First-principles data

We ran HSE06 (partly with r²SCAN force constants) + T-matrix and Boltzmann transport on Ce_C in cubic diamond (carbon) (neutral, 1e20 defects/cm³) (remark: the same calculation in r2SCAN missed its lab check; from a small supercell, whose images affect the defect strongly) and found that its lattice thermal conductivity at 300 K (free paths limited by boundaries to 20 nm) is 60.7 W/(m K), its lattice thermal conductivity at 300 K (free paths limited by boundaries to 100 nm) is 156 W/(m K) and its lattice thermal conductivity at 300 K (free paths limited by boundaries to 1000 nm) is 279 W/(m K). We ran HSE06 (partly with r²SCAN force constants) + T-matrix and Boltzmann transport on Ti on In's site in ZnInGaO4 [R3m] (ordered model, charge +1, no free-carrier scattering, 1e20 defects/cm³, averaged over directions) (remark: the same calculation in r2SCAN missed its lab check on dopants that give free carriers; the change in the bonds probably reaches beyond the atoms calculated; the real, disordered material conducts heat much less well) and found that its lattice thermal conductivity at 300 K (with only the defect's mass change) is 24.1 W/(m K). When Ru_Si in 4H-silicon carbide (4H polytype, hexagonal (h) Si site, neutral, averaged over directions) is calculated with HSE06 (partly with r²SCAN force constants) + T-matrix and Boltzmann transport (remark: the same calculation in r2SCAN missed its lab check; rough, as it's largely extrapolated to long waves; from a small supercell, whose images affect the defect strongly), the lattice thermal conductivity at 300 K (1e21 defects/cm³) is 66.2 W/(m K). We ran r²SCAN + T-matrix and Boltzmann transport on Ca on Si's site in beta-Si3N4 [P63/m] (charge -2, no free-carrier scattering, 1e20 defects/cm³) (remark: this method missed its lab check on dopants that give free carriers; the defect's scattering is probably a little low; this method makes the pure crystal's conductivity far too high) and found that its lattice thermal conductivity at 300 K (perpendicular to c) is 43.7 W/(m K) and its lattice thermal conductivity at 300 K (along c) is 77.9 W/(m K).